* Hf₀.₅Zr₀.₅O₂ in the tetragonal P42/nmc structure with Pr replacing 18.8% of the cations, charge-balanced by vacancies on 4.69% of the O sites, cell and ions relaxed to zero stress, single Hf₁₃Zr₁₃Pr₆O₆₁ SQS cell: LDA (remark: the same calculation in r2SCAN+rVV10 missed its lab check; the tetragonal cell is distorted, and is tetragonal only on average; the cell is held, and may deform if free; nearer to cubic than to tetragonal) mean static permittivity (at fixed strain) 27.3, lowest principal static permittivity (at fixed strain) 24.7, middle principal static permittivity (at fixed strain) 27.2, highest principal static permittivity (at fixed strain) 29.9
* MeOH adsorbed on Si(111), with one OH on each top Si atom, molecular adsorption, coverage 0.87 nm⁻²: r2SCAN+rVV10 (remark: not checked against measurements; an idealized termination) adsorption energy (negative if bound) -0.80 eV
* nitrided SiO₂ on the 4H-SiC{0001} faces, Si atom (bonded to 3 O at 1.62 to 1.64 Å and 1 C at 1.96 Å; 1.0 Å from the defect's centre; 1.4 Å into the amorphous SiO2 from the interface at the C face (000-1) of 4H-SiC) at an O vacancy (charge 0; 0.6 Å into the amorphous SiO2 from the interface at the C face (000-1) of 4H-SiC) in a stack: HSE06 (remark: one small model of the interface; a lower structure may be missing) intrinsic-atomic-orbital (IAO) charge of Si (ground state) 1.66 e
* clean α-Al₂O₃(0001) surface, surface O atom (bonded to 5 Al; 2.2 Å below the adsorbate-free surface's top heavy atom; one of 2 alike) beside the adsorbed product of the step SiH3* → SiH2* + H* (earlier: SiH3(NiPr2) dissociates at its bond to NiPr2), coverage = 0.73/nm2: r2SCAN+rVV10 (remark: the product may have lower forms) shortest bond length O-Al 1.87 Å, longest bond length O-Al 2.20 Å
* gaseous MgCl(OiPr), name: chloro(isopropoxo)magnesium: binary-encounter-Bethe (BEB) theory on G0W0 levels//ωB97X-D3(BJ) (remark: not checked against measurements) electron energy at the peak of the ionization cross section 71 eV
* a-In–Ga–Zn–O with cation ratio In:Ga:Zn = 1:1:4, In atom (neighbours O at 2.11, 2.18, 2.21, 2.21, 2.22 and 2.53 Å; nearest metal Zn at 2.91 Å; 3.64 Å from the defect) at an O vacancy with one H 3.6 Å away (charge 0; as H on metal; the missing O was bonded to 2 In and 2 Zn; the metals nearest to the vacant site are In at 1.9 Å, In at 2.2 Å, Zn at 2.3 Å, Zn at 2.5 Å and In at 3.5 Å): HSE06 on r2SCAN geometries (remark: not checked against measurements; a learned potential made the glass; it may ionize in a larger cell; this method's Ga and In couplings were 30 to 70% too small in two measured radicals; the isotropic part lacks core polarization; this form is never the stable one in HSE06) isotropic ¹¹⁵In hyperfine coupling 39.2 MHz, principal ¹¹⁵In hyperfine value (smallest in size) 37.9 MHz, principal ¹¹⁵In hyperfine value (middle in size) 38.2 MHz, principal ¹¹⁵In hyperfine value (largest in size) 41.5 MHz
* polar orthorhombic (Pca21) HfO2 with La on 6.25% of the cation sites and compensating vacancies on 1.56% of the O sites, (001) film at -2% biaxial strain, one quasi-random Hf30La2O63 cell, uniform polarization reversal with oxygen crossing the cation planes, through Pbcm: HSE06 on r2SCAN+rVV10 geometries (remark: not checked against measurements) switching barrier 163.8 meV per formula unit
* SiHMe3 adsorbed on Si0.5Ge0.5(100), with OH on each dimer's Si and H on its Ge, on alternate sides of the row, molecular adsorption, coverage 0.82 nm⁻²: HSE06-D3//r2SCAN+rVV10 (remark: not checked against measurements; one random arrangement of the alloy; at best metastable, as a reacted form is lower in r2SCAN+rVV10) adsorption energy (negative if bound) -0.46 eV
* boundary diffusion of Sc in fcc Rh along the Σ11 (113)[1-10] symmetric tilt boundary: RPBE (remark: the same calculation in r2SCAN missed its lab check) segregation energy from its most stable site in bulk Rh (negative if bound) -0.24 eV
* amorphous In-Ga-Zn oxide (In:Ga:Zn = 1:1:2), O atom (bonded to 4 In; 3.40 Å from the defect) at interstitial H (charge -1; as a hydroxyl; nearest metals Zn at 2.5 Å, Zn at 2.6 Å, Ga at 2.7 Å, In at 2.9 Å and Zn at 3.0 Å): r²SCAN (remark: not checked against measurements; a learned potential made the glass; metals trap two of the electrons, and in HSE06 such forms are almost never as stable as charge +1; includes a lasting rearrangement of the glass; without the cell's charged background, about 0.2 eV higher per unit of positive charge; with the core hole its sign may differ) initial-state O 1s binding-energy shift (relative to its element's mean in the defect-free film) 0.07 eV, initial-state O 1s binding-energy shift (relative to the same atom without the defect) 0.17 eV
* interstitial Cl near the interface of HfO2/SiO2 on Si(001) (model 2), 1.7 Å into the amorphous SiO2 from interface 4, the lower (001) face of Si against SiO2, bonded to 1 Si at charge +1, bonded to 1 Hf + 1 Si at charge -1: HSE06 (remark: one site in one model; its rebonding leaves an atom further out short of a bond) net spin moment (charge state 0) 1 μB, length of the Cl atom's shortest bond, to Si (charge state 0) 2.053 Å, intrinsic atomic orbital (IAO) charge of the Cl atom (charge state 0) -0.29 e, largest Hirshfeld spin of one atom, on Si (charge state 0) 0.51 μB
* the gas-phase dissociation NbF4(OtBu)⁺ (in loosely held pieces) → NbF3(OtBu)⁺ + F: ωB97M-V//ωB97X-D3(BJ) (remark: not checked against measurements) dissociation energy at 0 K 2.60 eV
* Ag-substituted Mo(100) (one host atom replaced in the top layer): rev-vdW-DF2 (remark: this method missed its lab check on pure metals) substitution energy (Ag taken from solid Ag, Mo returned to solid Mo) -0.67 eV, segregation energy (from the like site 4.6 Å deep, negative if this site is favored) -2.67 eV
* near-interface oxygen vacancy in a-Al₂O₃/a-SiO₂, 6.1 Å into the amorphous SiO2 from interface 1, total charge 0, reaction: among the atoms of Si-Si + a free H atom, a step that forms Si-H: HSE06 + transition-state theory with a kT/h prefactor (remark: one path at one site in one model; a more direct path may be much lower; not checked against measurements) log10 of the zero-point-corrected reverse rate per second (at 125 °C) -28.1, log10 of the zero-point-corrected reverse rate per second (at 400 °C) -11.1
* amorphous In-Ga-O with In:Ga = 1:5, O atom (bonded to 1 In and 2 Ga; 3.06 Å from the defect) at an O vacancy (charge 0; the missing O was bonded to 3 Ga; nearest metals Ga at 1.9 Å, Ga at 2.2 Å, Ga at 2.4 Å, Ga at 2.6 Å and Ga at 3.9 Å): r²SCAN (remark: not checked against measurements; a learned potential made the glass; with the core hole its sign may differ) initial-state O 1s binding-energy shift (relative to its element's mean in the defect-free film) -0.31 eV, initial-state O 1s binding-energy shift (relative to the same atom without the defect) -0.08 eV
* ruthenium monosilicide (Pm-3m), nearest-neighbor Oᵢ–v(Si) pair: r²SCAN relaxation volume (216-site supercell) 2.8 Å³, distance from the defect atom to the nearest Si atom 1.64 Å, distance from the O defect atom to the center of the vacant site 1.59 Å, Bader charge of the O defect atom -1.44 e
* the aqueous cleavage of the Ge-O bond of Ge(OGeH3)2(OH)-OGeH3 (a cluster model of GeO2) by acid hydrolysis with H3O⁺, 3 further explicit waters, etchant at 1 mol/L, an alternative to the lowest path found, associative path: LC-ωPBE-D3(BJ)/SMD//B3LYP-D4 (remark: this method missed its lab check; probably too high, as the hydronium must stay beside the bond) Gibbs energy barrier at 25 °C (largest rise from the reactants or any minimum reached first) 54.0 kJ/mol
* freestanding (10-10)-oriented film of wurtzite AlN (P63mc, 6 cation layers thick), 3x2 cell, bare film, Ga-doped at 1 Al sites, cell area 92 Å², dopants in the 2nd cation layer: LDA on r2SCAN+rVV10 geometries (remark: the same calculation in r2SCAN+rVV10 missed its lab check) segregation energy from the film's middle (negative if favorable) -0.027 eV per Ga
* ZrO₂ (polar orthorhombic, No. 29) doped with Sc and W on 12.5% and 6.25% of the cation sites respectively, cell and ions relaxed to zero stress, single Zr₂₆Sc₄W₂O₆₄ SQS cell: HSE06 mean static permittivity (at fixed strain) 26.4, static permittivity along the long axis a (at fixed strain) 21.0, static permittivity along b (at fixed strain) 29.1, static permittivity along the polar axis c (at fixed strain) 29.1
* initially pristine ZrN (100), with 9.5 N per nm² replaced by O, removal of one surface atom as Zr(g), surface unit cell of 0.84 nm²: rev-vdW-DF2//r2SCAN+rVV10 (remark: not checked against measurements; an upper bound) removal energy (at the easiest site found, with any ligands taken from the surface) 7.06 eV
* rutile germanium oxide, nearest-neighbor Ga(Ge)–v(O) pair, charge 0, spin 1/2, about Cs symmetry, nucleus: O with 3 Ge at 1.85 to 1.94 Å, 3.32 Å from the atom with the most spin, mean of 2 alike: HSE06 (remark: this charge is never the stable one) net p spin on the atom (in its PAW sphere) 0.013 electrons
* the reaction AlCl3* → AlCl2* + Cl* on Al/Rh-terminated RhAl(110) precovered with 11.9 F per nm², 1.01 nm² cell: rev-vdW-DF2 (remark: this method missed its lab check on clean surfaces' barriers; the surface itself rearranges; counts from the reactant's rearranged layer; may include a further rebuilding of the surface; it binds differently on the clean surface) energy of the transition state less that on the clean surface, both relative to the gas 0.34 eV
* organosilicate glass (SiCOH) with CH3/Si = 1 (Si₂₂C₂₂O₃₃H₆₆ model), one Kr atom, guest stationary in the most stable position of one cell, its centre 2.41 Å from the nearest atom of the empty glass, nearest guest–host pair Kr–H at 2.82 Å: r2SCAN+rVV10 (remark: the glass is a bond-switching model) Bader charge of Kr 0.01 e, largest displacement of an atom of the glass 0.73 Å, strain energy of the glass 0.06 eV
* bilayer of GaSe-type Ga2SSe (S-Ga-Ga-Se from the bottom) on HfS2 in AbC BccB stacking, sites labeled bottom to top, uppercase for anions and lowercase for cations, strained to the same lattice parameter: rev-vdW-DF2 with spin-orbit coupling (remark: not checked against measurements) theoretical band gap 0.90 eV
* heavily doped InGaZnO₄ (R3m) in which 1.4×10²¹ vanadium atoms per cm³ replace 11.1% of the indium atoms, crystalline, separate Ga and Zn layers, periodic dopants (q = 0, site sym. m), undoped r2SCAN cell, w/o SOC: HSE06 on r2SCAN geometries (remark: not checked against measurements) theoretical band gap of the undoped host 2.995 eV
* the reactant complex of the gas-phase abstraction Rh(MeCp)(chd) + OH → Rh(cyclo[CH2CHCHCHCHCH])(MeCp) + H2O, doublet; chd: 1,3-cyclohexadiene: PW6B95-D3(BJ)//ωB97X-D3(BJ) (remark: not checked against measurements) enthalpy at 298 K relative to the separated reactants -128.5 kJ/mol
* Σ5 (210)[001] symmetric tilt GB in CsCl-type NiAl with Mn on Ni sites, 2.73 solutes per nm² of boundary: PBEsol magnetic moment of the Mn solute 2.93 μB
* Ge–Si oxidation by H₂SO₅(aq) in SiGe modeled as the GeH₂(OH)-SiH₃ cluster, microsolvated by 3 additional waters, 1 M etchant with its components preassociated, oxidation via a stepwise route: PBE0-D3(BJ)/SMD//B3LYP-D4 (remark: this method missed its lab check; in ωB97M-V/SMD it lies below a neighboring minimum, so is no barrier from that side) Gibbs energy of the first transition state relative to the separated reactants (Si-O forms and 2 H transfers, 25 °C) 62.7 kJ/mol
* a-In–Ga–Zn–O with cation ratio In:Ga:Zn = 5:1:6, O atom (bonded to 2 In and 1 Zn at 1.94 to 2.19 Å), sample 5, generated by quenching, no defect introduced: r2SCAN with semicore states (remark: such values missed their lab check; a learned potential made the glass) quadrupole coupling C_Q of ¹⁷O 4.20 MHz
* homogeneous gas-phase protolytic reaction between AlH₂(C₂H₅) and H₂ producing AlH₃ and C₂H₆: transition-state theory with Eckart tunneling on ωB97M-V//ωB97X-D3(BJ) (remark: this method missed its lab check on rates) log10 of the rate constant in cm³ molecule⁻¹ s⁻¹ (100 °C, high-pressure limit) -26.4, log10 of the rate constant in cm³ molecule⁻¹ s⁻¹ (200 °C, high-pressure limit) -23.5, log10 of the rate constant in cm³ molecule⁻¹ s⁻¹ (300 °C, high-pressure limit) -21.6, log10 of the rate constant in cm³ molecule⁻¹ s⁻¹ (400 °C, high-pressure limit) -20.2
* isolated P atom on a single WS₂ layer: r2SCAN+rVV10 distance to the nearest S atom (at its lowest site) 2.02 Å, height above the clean surface's outermost atom (at its lowest site) 2.01 Å, Bader charge (at its lowest site) 0.31 e, magnitude of its Hirshfeld spin moment (at its lowest site) 0.76 μB
* bare wurtzite ZnO(10-10), ordered monolayer of the carboxylic acid C7HF5O2 (R-COOH → RCOO* + H*, R = pentafluorophenyl, H* on a surface anion), 3.98 molecules per nm², 2 per cell: optB88-vdW on rev-vdW-DF2 geometries (remark: this kind of calculation missed its lab check; such changes were mostly too negative) change in work function on coating (the step in the vacuum level, with no band bending) 0.77 eV